Computed values

formula & symmetry & case & theory & remark & result \\
\hline
SiCl overlayer on W(110) & - & 1.14 nm² cell & RPBE//rev-vdW-DF2 & at best metastable in rev-vdW-DF2; a forced packing, past saturation; lies above a mixture of thinner and denser layers in rev-vdW-DF2 & mean formation energy per adsorbate (11.4 per nm², against SiH4(g), HCl(g) and H2(g)) -0.98 eV; mean formation energy per adsorbate (13.2 per nm², against SiH4(g), HCl(g) and H2(g)) -0.23 eV \\
orthorhombic (oIII, Pca2_1) HfO2 with 3.12% of its oxygen sites left vacant without charge compensation & - & (001) film at +2% biaxial strain, Hf32O62 cell & r2SCAN+rVV10 & - & mean Bader charge of Hf 2.65 e; mean Bader charge of O -1.37 e \\
zinc-blende Ge0.5Si0.5 & No. 216 & tin atom occupying a germanium lattice site (Sn_{Ge}), ordered model, neutral & r2SCAN & - & distance from Sn to Si (the 4 nearest Si) 2.54 Å; stretching force constant between Sn and Si (the 4 nearest Si) 7.8 eV/Å² \\
•Ga≡N3 defect near the interface of SiO2 on polar-face GaN & - & 0.7 Å into the GaN from interface 1, the Ga face, (0001), of GaN against SiO2, total charge 0, reaction: Ga• + H2O → Ga-OH + H & r2SCAN & one path at one site in one model; the released atom ends up bonded, not free; more than one step, with one saddle converged; not checked against measurements & energy of the transition state relative to the neutral dangling bond alone and H2O in the gas 0.22 eV \\
Si3≡C• dangling bond near the SiO2/4H-SiC polar-face interfaces, model 3 & - & 1.0 Å into the 4H-SiC from interface 2, the C face, (000-1), of 4H-SiC against SiO2 & HISS & one site in one model; shallow levels aren't counted & stable charge with the Fermi level at the VBM of 4H-SiC 0.00 e; stable charge with the Fermi level at the CBM of 4H-SiC -1 e \\
bixbyite In2O3 & No. 206 & scandium atom occupying an indium lattice site (Sc_{In}), charge +1, spin 1/2, on the In site with 6 O at a mean 2.19 Å, about C1 symmetry, nucleus: In with 6 O at 2.14 to 2.35 Å, 2.35 Å from the atom with the most spin, mean of 2 alike & r2SCAN on HSE06 geometries & - & quadrupole coupling eQVzz/h of ¹¹⁵In 165 MHz; net spin on the atom (in its Voronoi cell) -0.002 electrons \\
intergranular diffusion of Se along the Σ5 (310)[001] symmetrical tilt boundary in fcc Ag & - & - & r2SCAN & this method missed its lab check & segregation energy from its most stable site in bulk Ag (negative if bound) -0.51 eV \\
Si32C16O48H32 supercell representing OSG (SiCOH) with one CH2 bridge per three oxygen bridges & - & reaction Si-C + HF → Si-F + H-C of one molecule with one Si-C bond, at one 1.86 Å bond picked as typical, with the attacked Si bonded to 2 O and 2 C, and the leaving C to 2 H and 2 Si at angles of 107°, 110° and 115° to the bond & r2SCAN on r2SCAN+rVV10 geometries & barely checked against measurements; the glass is a bond-switching model; probably about 0.2 eV too low, to judge by coupled cluster on molecules & transition-state energy (relative to the free gas and the empty glass) 1.64 eV; activation barrier (from the molecule's lowest state beside the bond) 2.03 eV \\